First-principles data

layer-ordered wurtzite AlN with all dopants in every second basal plane (Mg on 25% and Hf on 25% of all cation sites), no external stress, supercell composition Al24Mg12Hf12N48
functional: r2SCAN+rVV10
remark: this method missed its lab check
electromechanical coupling factor kt²: 17.5 %

wz-AlN:Mg,Ta with 25% Mg and 12.5% Ta as percentages of all cation sites, (0001) film, in-plane biaxial strain 0%, a single quasi-random Al30Mg12Ta6N48 configuration
functional: PBEsol
remark: the same calculation in r2SCAN+rVV10 missed its lab check
electromechanical coupling factor kt²: 17.1 %

wurtzite AlN with 16.7% In on the cation sublattice, the In atoms occupying only every other basal plane, no external stress, supercell composition Al40In8N48
functional: LDA
remark: the same calculation in r2SCAN+rVV10 missed its lab check
electromechanical coupling factor kt²: 5.9 %

wurtzite ZnO with Mg on 66.7% of the cation sites, (0001) film at -3% biaxial strain, one quasi-random Mg32Zn16O48 cell
functional: PBEsol
remark: not checked against measurements
electromechanical coupling factor kt²: 7.9 %